With transition-state theory on rev-vdW-DF2//r2SCAN+rVV10, we obtain for the reaction [C3H4F3S]* + HfCl4 → Cl* + [C3H4F3S]HfCl3 at a full inhibitor layer of CF3C2H4SH (bound by CF3C2H4SH → C3H4SF3* + ½ H2; 6.1 per nm²) on clean W(110) (lateral cell area 1.48 nm², under 10 Pa of gas) (remark: not checked against measurements; a structure isn't fully relaxed; from a constrained structure, not a true saddle; the final products' energy is unknown; with estimated vibrations) a log10 of the net rate per site in s⁻¹, ignoring competing reactions (150 °C) of -57.7, a log10 of the net rate per site in s⁻¹, ignoring competing reactions (250 °C) of -47.0 and a log10 of the net rate per site in s⁻¹, ignoring competing reactions (350 °C) of -39.6.

With transition-state theory on r2SCAN+rVV10, we obtain for the reaction MoH2(C5H5)* + H2 → MoH3(C5H5)* + H* (with that H on an atom that held the fragment) on amorphous Al2O3 with 7.2 OH per nm², carrying the product of O-H* + MoCp2H2 → O-MoH2(C5H5)* + CpH (1.11 nm² cell, gas at 10 Pa) (remark: not checked against measurements; one patch of a glass that a learned potential made; the product can fall back, so it assumes a further step that takes 1 s; the slab has a lower form) a log10 of the net rate per site in s⁻¹, ignoring competing reactions (150 °C) of -17.6, a log10 of the net rate per site in s⁻¹, ignoring competing reactions (250 °C) of -16.2, a log10 of the net rate per site in s⁻¹, ignoring competing reactions (350 °C) of -15.3 and a log10 of the net rate per site in s⁻¹, ignoring competing reactions (450 °C) of -14.7.

Calculations on the reaction N-H* + MoCp2H2 → N-MoH(C5H5)2* + H2 (MoCp2H2 = bis(cyclopentadienyl)dihydridomolybdenum) at a full inhibitor layer of acetic acid (bound by AcOH + NH2* → C2H3O2* + NH3; 4.3 per nm²), less one molecule per cell, on NH2/NH-terminated amorphous Si3N4 (4.3 NH2/nm², 4.3 NH/nm²) (lateral cell area 1.16 nm², under 10 Pa of gas) with transition-state theory on optB88-vdW//r2SCAN+rVV10 (remark: not checked against measurements; a structure isn't fully relaxed; from a constrained structure, not a true saddle; its edge-sharing tetrahedra may be unusually reactive; one patch of a glass that a learned potential made; the slab has a lower form; with estimated vibrations) yield a log10 of the net rate per site in s⁻¹, ignoring competing reactions (150 °C) of -27.8, a log10 of the net rate per site in s⁻¹, ignoring competing reactions (250 °C) of -22.8 and a log10 of the net rate per site in s⁻¹, ignoring competing reactions (350 °C) of -19.4.

Calculations on the reaction Si2Cl6 → SiCl3* + SiCl3* at a full inhibitor layer of aniline (bound by aniline → C6H6N* + ½ H2; 4.5 per nm²) on pristine TiN(100) (lateral cell area 1.78 nm², under 10 Pa of gas) with transition-state theory on r2SCAN+rVV10 (remark: not checked against measurements; a higher saddle may lie on the way; a product has no bond to the surface, and might desorb; its electronic state is in doubt; other bonds change too; the inhibitors move aside, over an unknown barrier; the product can fall back, so it assumes a further step that takes 1 s; with estimated vibrations) yield a log10 of the net rate per site in s⁻¹, ignoring competing reactions (250 °C) of -37.8, a log10 of the net rate per site in s⁻¹, ignoring competing reactions (400 °C) of -32.5 and a log10 of the net rate per site in s⁻¹, ignoring competing reactions (550 °C) of -29.1.

With transition-state theory on r2SCAN+rVV10, we obtain for the reaction Ru(EtCp)2 → C14H17Ru* + H* (by C-H scission, with the H going to the surface's O; Ru(EtCp)2 = bis(ethylcyclopentadienyl)ruthenium) at a full inhibitor layer of butanethiol (bound by BuSH → C4H9S* + ½ H2; 5.7 per nm²) on Ru(0001)-(2×2)-O (0.25 ML, hcp sites) (lateral cell area 1.76 nm², under 10 Pa of gas) (remark: not checked against measurements; from a constrained structure, not a true saddle; the final products' energy is unknown; the inhibitors move aside, over an unknown barrier; with estimated vibrations) a log10 of the net rate per site in s⁻¹, ignoring competing reactions (150 °C) of -51.7, a log10 of the net rate per site in s⁻¹, ignoring competing reactions (250 °C) of -42.0 and a log10 of the net rate per site in s⁻¹, ignoring competing reactions (350 °C) of -35.4.

Calculations on the reaction RuCpEt(CO)2 → C9H9O2Ru* + H* (by C-H scission; RuCpEt(CO)2 = dicarbonyl(cyclopentadienyl)(ethyl)ruthenium) on wurtzite CoO(0001) with 5.7 bridging OH per nm² (a model of native cobalt oxide) (lateral cell area 1.40 nm², under 10 Pa of gas) with transition-state theory on r2SCAN+rVV10 (remark: this method missed its lab check on sticking probabilities; a by-product's leaving isn't counted; a lower path may exist; the product can fall back, so it assumes a further step that takes 1 s; with estimated vibrations) yield a log10 of the net rate per site in s⁻¹, ignoring competing reactions (150 °C) of -8.0, a log10 of the net rate per site in s⁻¹, ignoring competing reactions (250 °C) of -9.3, a log10 of the net rate per site in s⁻¹, ignoring competing reactions (350 °C) of -10.2 and a log10 of the net rate per site in s⁻¹, ignoring competing reactions (450 °C) of -10.8.

Calculations on the reaction O-H* + Hf(NMe2)4 → O-Hf(NMe2)3* + HNMe2 (Hf(NMe2)4 = tetrakis(dimethylamido)hafnium) at a full inhibitor layer of (dimethylamino)dimethyl(octyl)silane (bound by SiMe2(nOct)(NMe2) + H* → SiC10H23* + C2H7N; 2.8 per nm²) on a-SiO2 slab with 4.1 surface OH per nm² (lateral cell area 1.45 nm², under 10 Pa of gas) with transition-state theory on optB88-vdW//r2SCAN+rVV10 (remark: not checked against measurements; a higher saddle may lie on the way; an unconfirmed saddle; one patch of a glass that a learned potential made; the separated products may be too high; the slab has a lower form; with estimated vibrations) yield a log10 of the net rate per site in s⁻¹, ignoring competing reactions (150 °C) of -24.2, a log10 of the net rate per site in s⁻¹, ignoring competing reactions (250 °C) of -20.6 and a log10 of the net rate per site in s⁻¹, ignoring competing reactions (350 °C) of -18.1.

Calculations on the reaction MoOCl4 → MoOCl3* + Cl* on bare TaN(100), cubic phase, distorted (lateral cell area 1.54 nm², under 10 Pa of gas) with transition-state theory on optB88-vdW//r2SCAN+rVV10 (remark: r2SCAN+rVV10 missed its lab check on sticking probabilities; a bond of the adsorbed molecule is much longer than in the gas; a structure isn't fully relaxed; its electronic state is in doubt; other bonds change too; the ideal slab's distortion is peculiar to this cell) yield a log10 of the net rate per site in s⁻¹, ignoring competing reactions (150 °C) of 4.2, a log10 of the net rate per site in s⁻¹, ignoring competing reactions (250 °C) of 4.1, a log10 of the net rate per site in s⁻¹, ignoring competing reactions (350 °C) of 3.8 and a log10 of the net rate per site in s⁻¹, ignoring competing reactions (450 °C) of 3.4.

With transition-state theory on optB88-vdW//r2SCAN+rVV10, we obtain for the reaction O-H* + Ru(tmm)(CO)3 → O-Ru(CO)3(tmm·H)* (Ru(tmm)(CO)3 = tricarbonyl(trimethylenemethane)ruthenium) at a full inhibitor layer of butanethiol (bound by BuSH + OH* → C4H9S* + H2O; 4.1 per nm²), less one molecule per cell, on model native oxide of Mo: a-MoO3, 4.1 OH nm⁻² (lateral cell area 1.46 nm², under 10 Pa of gas) (remark: not checked against measurements; from a constrained structure, not a true saddle; one patch of a glass that a learned potential made; the product can fall back, so it assumes a further step that takes 1 s; with estimated vibrations) a log10 of the net rate per site in s⁻¹, ignoring competing reactions (150 °C) of -8.9, a log10 of the net rate per site in s⁻¹, ignoring competing reactions (250 °C) of -7.9 and a log10 of the net rate per site in s⁻¹, ignoring competing reactions (350 °C) of -8.7.

With transition-state theory on optB88-vdW//r2SCAN+rVV10, we obtain for the reaction O-H* + InMe3 → O-InMe2* + CH4 (InMe3 = trimethylindium) at a full inhibitor layer of butanethiol (bound by BuSH + OH* → C4H9S* + H2O; 3.3 per nm²), less one molecule per cell, on a-HfO2 slab with 6.7 surface OH per nm² (lateral cell area 1.19 nm², under 10 Pa of gas) (remark: not checked against measurements; one patch of a glass that a learned potential made; with estimated vibrations) a log10 of the net rate per site in s⁻¹, ignoring competing reactions (150 °C) of 2.6, a log10 of the net rate per site in s⁻¹, ignoring competing reactions (250 °C) of 1.8 and a log10 of the net rate per site in s⁻¹, ignoring competing reactions (350 °C) of 1.2.

With transition-state theory on optB88-vdW//r2SCAN+rVV10, we obtain for the reaction Mo(PhEt)2 → Mo(PhEt)* + PhEt* (Mo(PhEt)2 = bis(ethylbenzene)molybdenum) at a full inhibitor layer of acetylacetone (enol) (bound by Hacac → C5H7O2* + ½ H2; 3.3 per nm²), less one molecule per cell, on clean Mo(110) (lateral cell area 1.54 nm², under 10 Pa of gas) (remark: not checked against measurements; a by-product's leaving isn't counted; a spectator ligand has slipped on or left its metal; from a constrained structure, not a true saddle; other bonds change too; the top may be a constrained point on the way into the layer; with estimated vibrations) a log10 of the net rate per site in s⁻¹, ignoring competing reactions (150 °C) of -23.9, a log10 of the net rate per site in s⁻¹, ignoring competing reactions (250 °C) of -19.6 and a log10 of the net rate per site in s⁻¹, ignoring competing reactions (350 °C) of -16.5.

With transition-state theory on optB88-vdW//r2SCAN+rVV10, we obtain for the reaction [C4H7O2]* + HfCl4 → Cl* + [C4H7O2]HfCl3* at a full inhibitor layer of butanoic acid (bound by nPrCOOH → C4H7O2* + ½ H2; 6.1 per nm²), less one molecule per cell, on clean Cu(111) (lateral cell area 1.48 nm², under 10 Pa of gas) (remark: not checked against measurements; from a constrained structure, not a true saddle; the top may be a constrained point on the way into the layer; with estimated vibrations) a log10 of the net rate per site in s⁻¹, ignoring competing reactions (150 °C) of -8.7, a log10 of the net rate per site in s⁻¹, ignoring competing reactions (250 °C) of -7.2 and a log10 of the net rate per site in s⁻¹, ignoring competing reactions (350 °C) of -6.1.

Calculations on the reaction Si-H* + SiCl4 → Si-Cl* + SiHCl3 on Si0.5Ge0.5(100)-(2×1), with one H on each dimer atom (1.22 nm² cell, gas at 10 Pa) with transition-state theory on rev-vdW-DF2//r2SCAN+rVV10 (remark: this method missed its lab check on sticking probabilities; one random arrangement of the alloy; with estimated vibrations) yield a log10 of the net rate per site in s⁻¹, ignoring competing reactions (150 °C) of -14.4, a log10 of the net rate per site in s⁻¹, ignoring competing reactions (250 °C) of -11.6, a log10 of the net rate per site in s⁻¹, ignoring competing reactions (350 °C) of -9.6 and a log10 of the net rate per site in s⁻¹, ignoring competing reactions (450 °C) of -8.2.